First-principles data

La5AgZn4, film, in (110) orientation,, ca. 8 Å thick, outermost silver exchanged for copper; SOGGA; calculated band gap Eg 0.00 eV
SrRuAgP (space group P4/nmm), neutral Ru vacancy, 32-atom cell, from the pure elements; LAK (remark: doubtful: it includes the strain energy of another functional's geometry); formation energy E_f 2.08 eV
triclinic WVS2Se2 (space group P1, triclinic), neutral missing selenium atom (site 2 of 4), 24 atoms per supercell, pure elements as reference; rVV10; formation energy E_f 2.35 eV
tetragonal In4Ga3AlSe8 (space group P-42m, tetragonal), neutral missing selenium atom (next to 1 Al and 1 Ga), supercell of 32 atoms; r2SCAN; average outward relaxation of the first-neighbor shell around the defect -0.234 Å; maximum host-atom displacement Δr_max 0.447 Å
monoclinic PtTe5 (space group P2/m, monoclinic); PBEsol; K0 45 GPa
InAl3B2P6 (space group P1), neutral B vacancy (site 2 of 2), 24-atom cell, from the pure elements; AM05 (remark: doubtful: it includes the strain energy of another functional's geometry); formation energy E_f 0.70 eV
rhombohedral LiSr3NbO6 (space group R-3c, rhombohedral), platinum substituting for lithium, sublattice concentration 1/4; r2SCAN; total spin magnetic moment of the cell 0.999 μ_B; maximum atom-resolved spin moment 0.647 μ_B
rhombohedral Ti2TaMo2 (space group R-3m, rhombohedral); SCAN+rVV10; ΔHf -0.16 eV per atom
monoclinic Hf2ZnC (space group P2_1/m, monoclinic), neutral missing zinc atom, supercell of 32 atoms; r2SCAN; average outward relaxation of the first-neighbor shell around the defect 0.001 Å; maximum host-atom displacement Δr_max 0.049 Å
monoclinic Mo2V2Se7Te (space group Cm, monoclinic), neutral interstitial vanadium, 24 atoms per supercell, pure elements as reference; r2SCAN+rVV10 (remark: doubtful: it includes the strain energy of another functional's geometry); formation energy E_f 0.50 eV
orthorhombic Ta4TiC5 (space group Immm, orthorhombic); r2SCAN; ΔHf -0.82 eV per atom
In2Ga4Te3S3 (space group Cm), sheet, 1 layer; HSE06+D3(BJ) (remark: doubtful); EA 3.83 eV
trigonal RhZn2Al6 (space group P31m, trigonal), neutral zinc-on-aluminum antisite (13-fold site), 27 atoms per supercell, pure elements as reference; HSE06 (remark: doubtful: it includes the strain energy of another functional's geometry); formation energy E_f 0.16 eV
Ta2Pt4Ni3, film, in (001) orientation,, thickness ≈ 8 Å, indices referred to the ordered cell, Cu substituted for the outermost Ni; PBEsol; work function Φ 5.01 eV
monoclinic MnSb4Se7 (space group C2/m, monoclinic), arsenic substituting for selenium (next to 1 Mn and 3 Sb), sublattice concentration 1/21; r2SCAN (remark: not the ground state); calculated widest gap in the density of states around EF 0.292 eV; calculated energy gap between occupied and unoccupied states 0.000 eV
tetragonal Ca4Sn2N (space group I4_1/amd, tetragonal), (001) slab, 21.5 Å thick layer; HSE06 (remark: doubtful: it includes the strain energy of another functional's geometry); surface energy per unit area 0.53 J m⁻²
SnGeO4 (space group Cmmm), Fe substituting for Ge, 1 in 8; HSE06 (remark: doubtful); calculated widest gap in the density of states around EF 1.383 eV
tetragonal La3NdTe4Cl4 (space group I4mm, tetragonal); PBEsol; maximum atom-resolved spin moment 3.028 μ_B; enthalpy of mixing ΔH_mix from the P4/nmm end members NdTeCl and LaTeCl -0.490 meV/atom
Mn2Fe5Ni7 (space group P4/mmm); PBEsol; ΔHf -0.02 eV per atom
Ba2SrCa (space group R3m); HSE06; near-Fermi-level density of states (DOS, window half-width ≈ 0.2 eV) 1.081 states/eV per atom; average band velocity magnitude at EF 2.878 10⁵ m/s
rhombohedral InGa4As2Sb3 (space group R3m, rhombohedral), (11-20) slab, 4.3 Å thick layer; LDA; EA 3.97 eV
trigonal FeCo8Ni3 (space group P-31m, trigonal), (10-10) slab, 7.4 Å thick layer; PET-OMat-S (machine-learned potential); surface energy per unit area 2.52 J m⁻²
orthorhombic RhPtGe2 (space group Pmn2_1, orthorhombic), (010) slab, 11.1 Å thick layer; r2SCAN; mean nearest-neighbor separation 2.456 Å; film thickness (nucleus to nucleus) 10.14 Å; minimum interatomic distance 2.431 Å
tetragonal indium monotelluride (space group I4/mcm, tetragonal), (101) slab, 8.1 Å thick layer; WC; valence band maximum below the vacuum level 4.25 eV
tetragonal MoCu (space group P4/mmm, tetragonal); HSE06; near-Fermi-level density of states (DOS, window half-width ≈ 0.4 eV) 0.527 states/eV per atom
orthorhombic Hf4NbMoC6 (space group Amm2, orthorhombic); PET-MAD-S 1.6 (machine-learned potential); θD^el 499.5 K
monoclinic ordered In0.375Al0.625N (space group Cm, monoclinic); HSE06; calculated widest gap in the density of states around EF 2.833 eV; calculated energy gap between occupied and unoccupied states 2.833 eV
hexagonal ordered Sn0.5Ge0.5 (space group P6_3/mmc, hexagonal), (10-10) slab, hydrogen-terminated film, 11.2 Å thick; r2SCAN+SOC; calculated minimum direct energy gap 0.586 eV
AlB2-type scandium diboride, lead substituting for scandium, with 4.17% lead; LDA; near-Fermi-level density of states (DOS, window half-width ≈ 0.4 eV) 0.295 states/eV per atom
orthorhombic CsRbAuP (space group Ama2, orthorhombic), neutral interstitial cesium, 32 atoms per supercell, pure elements as reference; HSE06 (remark: doubtful: it includes the strain energy of another functional's geometry); formation energy E_f 2.56 eV
Ti5Se2S2 (space group C2/m); PBEsol; near-Fermi-level density of states (DOS, window half-width ≈ 0.4 eV) 0.716 states/eV per atom; enthalpy of mixing ΔH_mix from the I4/m end members Ti5Se4 and Ti5S4 -4.814 meV/atom
orthorhombic Si2As2O (space group Cmc2_1, orthorhombic); LAK; hole effective mass (harmonic mean over directions) 0.816 mₑ; median energy of optical transitions 5.028 eV